When HgCdO2 [#12] (temperature: 300) is calculated with HSE06 hybrid DFT, the lattice thermal conductivity in its best direction at 300 K by the Boltzmann equation in HSE06 is 12.43 W/(m K), the mean lattice thermal conductivity with one isotope of each element at 300 K by the Boltzmann equation in HSE06 is 9.04 W/(m K), the share of the heat-carrying phonons' scattering that is by four-phonon collisions at 300 K by the Boltzmann equation in HSE06 is 9.5 %, the free path beyond which half of the heat is carried at 300 K by the Boltzmann equation in HSE06 is 52.2 nm, the lattice thermal conductivity along a at 300 K by the Boltzmann equation in HSE06 is 7.22 W/(m K) and the lattice thermal conductivity along b at 300 K by the Boltzmann equation in HSE06 is 7.22 W/(m K).
We ran r²SCANh on BaGa2O4 [P63] and found that its electronic permittivity is 3.12, its lowest optical vibration at Γ is 57 cm⁻¹ and its highest vibration at Γ, with the longitudinal shift is 819 cm⁻¹.
When cubic perovskite KZnF3 is calculated with r2SCAN meta-GGA, the energy of formation is -2.84 eV/atom.
We ran DFT (PBEsol) on MgIr2 (20-23) [#194] and found that its surface energy is 2.11 J/m2.
When h-YInO3 is calculated with r2SCAN meta-GGA, the density is 5.96 g/cm³, the energy above competing phases is 4 meV/atom and the cohesive energy is 5.85 eV/atom.
When chalcopyrite BeSiAs2 is calculated with r²SCAN+rVV10, the density is 4.13 g/cm³, the energy above competing phases is -117 meV/atom and the cohesive energy is 4.00 eV/atom.
We ran r2SCAN meta-GGA on ZnAlPSe (11-20) [#160] and found that its ionization energy is 5.98 eV.
We ran r²SCAN+rVV10 on Li2NiIn [#216] and found that its volume is 14.5 Å³/atom.
We ran r2SCAN meta-GGA on BaRuTeO6 [P312] (remark: the magnetic order is undecided) and found that its net moment is 0.00 μB/atom.
When La2S3 (1 0 -1) [#11] is calculated with r2SCAN meta-GGA, the surface energy is 0.66 J/m2.
When Au2O(SeO3)2 [Pba2] is calculated with r²SCAN+rVV10, the density is 7.03 g/cm³, the energy above competing phases is 5 meV/atom and the cohesive energy is 3.50 eV/atom.
We ran r2SCAN meta-GGA on ZrW7 (1 1 1) [#123] and found that its work function is 4.25 eV.
We ran Boltzmann equation in r²SCAN, with Zn's mass set to 227 on Zn2SnSiSb4 [#82] (temperature: 300, mass of: Zn, mass: 227.0) and found that its mean lattice thermal conductivity at 300 K by the Boltzmann equation in r2SCAN, with one element's mass changed is 6.29 W/(m K), its lattice thermal conductivity in its best direction at 300 K by the Boltzmann equation in r2SCAN, with one element's mass changed is 6.38 W/(m K), its lattice thermal conductivity in its worst direction at 300 K by the Boltzmann equation in r2SCAN, with one element's mass changed is 6.11 W/(m K), its ratio of the best direction's lattice thermal conductivity to the worst's at 300 K by the Boltzmann equation in r2SCAN, with one element's mass changed is 1.04, its mean lattice thermal conductivity with one isotope of each element at 300 K by the Boltzmann equation in r2SCAN, with one element's mass changed is 6.46 W/(m K) and its mean width of the phonons, as a share of their frequency, at 300 K by the Boltzmann equation in r2SCAN, with one element's mass changed is 1.10 %.
We ran r2SCAN meta-GGA on Al4SiC4 [P63mc] and found that its electronic permittivity by r2SCAN is 7.12.
We ran DFT (PBEsol) on Zr3HgO [Pm-3m] and found that its lowest plasma frequency of any direction is 3.61 eV, its highest plasma frequency of any direction is 3.61 eV, its plasma frequency along a is 3.61 eV, its plasma frequency along b is 3.61 eV, its plasma frequency along c is 3.61 eV and its root-mean-square Fermi velocity is 2.78 10⁵ m/s.
When Sr2Au3Zn2 [#63] is calculated with revTPSS, the volume is 22.7 Å³/atom.
We ran r²SCAN, at 300 K with vibrations on Hf3Zr5N8 [#164] and found that its volume at 300 K with vibrations by r2SCAN is 12.03 Å³ per atom.
When ZrSn2Se4 [#55] is calculated with r²SCAN+rVV10, the shear modulus is 12 GPa and the Young's modulus is 30 GPa.
When Ca3GdTe4 [#47] is calculated with r2SCAN meta-GGA, the depth of absorption at 30.4 nm by TDDFT is 24.2 nm, the depth of absorption at 58.4 nm by TDDFT is 66.8 nm, the reflectance at 30.4 nm by TDDFT is 0.64 % and the reflectance at 58.4 nm by TDDFT is 0.77 %.
We ran r²SCAN+rVV10 on Bi3TiNbO9 [P21] and found that its volume is 13.0 Å³/atom.
When the (11-1) surface of Sr2LuBiO6 [P21/c] is calculated with r²SCAN+rVV10, the surface energy is 1.36 J/m2.
When AgCu2AsTe4 [#121] is calculated with r²SCAN+rVV10, the shear modulus is 18 GPa and the Young's modulus is 50 GPa.
We ran r2SCAN meta-GGA on CaYCuAs2 [#186] and found that its volume is 21.9 Å³/atom.
We ran DFT (PBEsol) on Ti2AlSi3 [#38] and found that its volume is 14.3 Å³/atom.